- platinum ditelluride, sheet, +2% in-plane biaxial strain: HSE06@PBE computed smallest direct gap 1.205 eV